{"formula": "LiMgGaAlPbBi", "sg": "No. 156", "xc": "r2SCAN", "average volume per atom [A^3/atom]": 27.4}